Calculated properties

According to r²SCAN, ScMnAl5 [P4/mmm] has an interband ε_2 at 0.5 eV of 45, an interband ε_2 at 0.75 eV of 55, an interband ε_2 at 1 eV of 42, an interband ε_2 at 1.25 eV of 33, an interband ε_2 at 1.5 eV of 28 and an interband ε_2 at 2 eV of 20.